Simulation summary

* Sr₂O(CN₂) (R-3m, rhombohedral), substitutional Si on the N site: r2SCAN with HSE06 band edges number of unpaired electrons in the +3 charge state 0.00, number of unpaired electrons in the 0 charge state 1, number of unpaired electrons in the -1 charge state 0.00
* monoclinic zirconia (P2₁/c, monoclinic), complex formed by substitutional La on the Zr site and substitutional Ca on the Zr site: hybrid DFT (HSE06) (remark: the host may rearrange around Ca_Zr–La_Zr(-1)) (-1/-3) defect level above the top of the valence band 1.73 eV, (-1/-3) defect level below the bottom of the conduction band 3.48 eV
* NbMoS₄ (Cmm2, orthorhombic): r2SCAN+rVV10 monolayer electron affinity 6.08 eV, layer thickness z_max − z_min from atomic coordinates 3.13 angstrom, bulk interlayer spacing 6.15 angstrom, shortest distance between atoms in adjacent layers 3.43 angstrom
* ordered Mg₀.₂Cd₀.₈Te (I-4m2, tetragonal), interstitial H, in the growth limit that most favours this defect: r2SCAN+rVV10 with HSE06 band edges ΔEf(q = +1) with the Fermi energy at the VBM 0.97 eV, ΔEf(q = -1) with the Fermi energy at the VBM 3.49 eV
* ordered Mg₀.₅Cd₀.₅Se (P3m1, trigonal), Se self-interstitial: hybrid DFT (HSE06) (+2/+1) defect level above the top of the valence band 0.30 eV, (+2/+1) defect level below the bottom of the conduction band 2.07 eV, (+1/0) defect level above the top of the valence band 0.40 eV, (+1/0) defect level below the bottom of the conduction band 1.96 eV, (0/-2) defect level above the top of the valence band 2.22 eV, (0/-2) defect level below the bottom of the conduction band 0.14 eV
* ordered Hf₀.₇₅Ti₀.₂₅O₂ (P-1, triclinic), (1 0 -2) face, terminated by 5 O over Hf₂O, from the bulk band edges: hybrid DFT (HSE06) IP 7.16 eV
* Hf0.952W0.048Se2 (P-3m1), random alloy: r2SCAN+rVV10 formation energy from the elements -1.48 eV/atom
* delafossite copper aluminum oxide (R-3m, rhombohedral), (01-18) face, terminated by O over CuAl, from the bulk band edges: hybrid DFT (HSE06) electron affinity 2.12 eV
* Pa₃Rh₃Sb₄ (I-43d, cubic), substitutional Ge on the Sb site: hybrid DFT (HSE06) (0/-1) defect level above the top of the valence band 0.00 eV, (0/-1) defect level below the bottom of the conduction band 0.91 eV
* LaBiOSe₂ (P4/nmm, tetragonal), O vacancy, in the growth limit that most favours this defect: r2SCAN+rVV10 with HSE06 band edges (remark: further charges may be stable; By its imaginary polar vibration the perfect crystal would distort at 0 K, and these numbers are for the undistorted form) ΔEf(q = +2) with the Fermi energy at the VBM -1.31 eV, ΔEf(q = +1) with the Fermi energy at the VBM -0.30 eV, ΔEf(q = 0) with the Fermi energy at the VBM 0.71 eV
* SrZrSi₂O₇ (P2₁/c, monoclinic), (1 0 0) face, terminated by O over O and Si, from the bulk band edges: hybrid DFT (HSE06) electron affinity 1.88 eV
* CrSnO₄ (Cmmm, orthorhombic), (1 0 0) face, terminated by O over CrSnO₂: DFT (r2SCAN) outward relaxation of surface O atoms relative to the slab center 0.08 angstrom
* Co₈Zn (I4/mmm, tetragonal), (1 1 0) face, terminated by 3 Co over 3 Co: DFT (r2SCAN) WF 4.36 eV
* Sc₆N₅ (C2/m, monoclinic), (1 0 -1) face, terminated by Sc over Sc₄N₅: DFT (r2SCAN) WF 2.50 eV
* CsV₂OS₂ (P4/mmm, tetragonal), (1 0 1) face, terminated by half a plane of VO over S: DFT (r2SCAN) WF 3.13 eV
* Mn3Al10 (P63/mmc), (10-10) surface, ending in 2 Al over 2 Al and Mn: DFT (r2SCAN) atom-projected moment m of the Mn atoms closest to the surface 3.67 μB